1. Ga_Al near the a-Al2O3/a-In3GaZn2O8 interface, within a-Al2O3, 4.4 Å beyond interface 2, first shell of 5 O: TASK (remark: one site in one model; shallow levels aren't counted) stable charge state q for any EF in the a-In3GaZn2O8 gap 0.00 e
2. Si_Hf near the a-HfO2/a-In3GaZn2O8 interface, within a-HfO2, 6.2 Å beyond interface 1, first shell of 6 O: HISS (remark: one site in one model; shallow levels aren't counted) stable charge state q for any EF in the a-In3GaZn2O8 gap 0.00 e